Computed values

[MS1] Mg₃BN₃ (space group P4/mmm), -1.2% uniaxial strain along [110]: calculated bandgap energy = 0.66 eV
[LC-ωPBE] GeSi₃ (space group I4̄2d), -1.5% uniaxial strain along [100]: calculated bandgap energy = 4.96 eV
[PBEsol] HfIr2Cu (space group P4/mmm): volume = 14.6 A^3/atom
[MS0] cubic diamond (C), +2.4% biaxial strain in the (110) plane, other dimensions held: strain energy per atom = 24.65 meV/atom, avg. in-plane stress (+ = tension) = 28.63 GPa
[r2SCAN] ZnCuTiMg (space group F4̄3m): density of states within about 0.2 eV of the Fermi energy = 0.489 states/eV per atom, average band velocity magnitude at E_F = 4.575 10⁵ m/s, intraband plasma frequency ω_p (isotropic average) = 4.545 eV, ρ × λ (directional average) = 11.82 10⁻¹⁶ Ω m²
[rVV10] Si₃GeS₄Se₄ (space group Imm2): E_form = -0.48 eV/atom
[vdW-DF] Al₂CO (space group R3̄m), +3% biaxial strain in the (11-20) plane, other dimensions held: strain energy per atom = 22.34 meV/atom, avg. in-plane stress (+ = tension) = 10.49 GPa
[rSCAN] HfNiRhIn (space group F-43m) (remark: doubtful: it includes the strain energy of another functional's geometry): E_form = -0.61 eV/atom
[LDA] cubic spinel In₂CdO₄, -2.4% biaxial strain in the (111) plane: calculated minimum direct energy gap = 1.059 eV
[HSE06] Fe3NiB2 (space group Fmm2): E_form = -0.15 eV/atom
[r2SCAN] Ba4SiGeO8 (space group Pmn21): E_form = -2.99 eV/atom
[PET-OMat-S (machine-learned potential)] K₂SiCl₆ (space group Fm3̄m): E_form = -1.69 eV/atom
[PBEsol] LuLiC₂O₆ (space group R3̄): bulk modulus B_0 = 61 GPa
[HSE06] Ba₄SbICl₄ (space group Cm), +0.5% uniaxial strain along [010]: calculated minimum direct energy gap = 2.326 eV
[PBEsol] Mn4Pd3Pt (space group P4/mmm) (remark: not the ground state): density of states within about 0.2 eV of the Fermi energy = 0.450 states/eV per atom, maximum atom-resolved spin moment = 3.955 μB
[r2SCAN] Ir₂SbAsSe₂ (space group P2₁): static dielectric constant κ = 19.9
[SevenNet-0 (machine-learned potential)] Si7C (space group Cm): E_form = 0.20 eV/atom
[PBEsol] RuTi₂Zr (space group P4/mmm): second-order elastic constant C13 = 91.73 GPa, second-order elastic constant C33 = 204.3 GPa, second-order elastic constant C44 = 69.77 GPa, intraband plasma frequency ω_p (isotropic average) = 4.657 eV, ab-plane unscreened plasma frequency = 5.029 eV, ħω_p,c = 3.803 eV
[HSE06] V₂GaInAs₄ (space group Amm2): volume = 24.8 A^3/atom
[HSE06] Ga₂In₅P₅As₂ (space group R3m): E_form = -0.36 eV/atom
[PBEsol+D3] KRbNaInF6 (space group F-43m) (remark: doubtful: the cell and its end members may not have kept one structure): energy of mixing ΔE_mix (reference states: Rb₂NaInF₆ and K₂NaInF₆, both in space group Fm3̄m) = 0.958 meV/atom
[HSE06] Zn₂HgMgTe₄ (space group P3m1), -3% biaxial strain in the (0001) plane: out-of-plane strain ε_⊥ for the (0001) orientation = 1.950 %
[evGW@r2SCAN] InTlSr₂Br₅Cl (space group P1): calculated bandgap energy = 6.11 eV
[r2SCAN] VNbO₅ (space group P4/nmm): volume = 13.4 A^3/atom